- orthorhombic Ca₃P₄ (space group Fdd2): r2SCAN formation energy per atom -1.1 eV per atom
- trigonal Nb₃VC₂As₂ (space group P3m1): r2SCAN formation energy per atom -0.7 eV per atom
- triclinic BiNbF₁₀ (space group P1̄): r²SCAN+rVV10 formation energy per atom -2.7 eV per atom
- orthorhombic CsLi₂F₃ (space group Cmcm): r2SCAN formation energy per atom -3.0 eV per atom
- hexagonal ScFe₆Sn₆ (space group P6/mmm): r2SCAN formation energy per atom -0.1 eV per atom
- orthorhombic Mg₄PdIn₂ (space group Cmmm): r2SCAN formation energy per atom -0.2 eV per atom
- orthorhombic Hf₂Ir₅Pt (space group Pbam): r2SCAN formation energy per atom -0.9 eV per atom
- monoclinic Rh₂Te₂BrCl (space group Cm): r²SCAN+rVV10 formation energy per atom -0.6 eV per atom
- trigonal Tl₃BiPa₂O₉ (space group P3̄m1): r2SCAN formation energy per atom -2.3 eV per atom
- hexagonal MgCo₆Ge₆ (space group P6/mmm): r2SCAN formation energy per atom -0.1 eV per atom
- rhombohedral La₆SbO₁₂ (space group R3̄): r2SCAN formation energy per atom -3.2 eV per atom
- Y2Ni (space group C2/m): r2SCAN formation energy per atom -0.3 eV per atom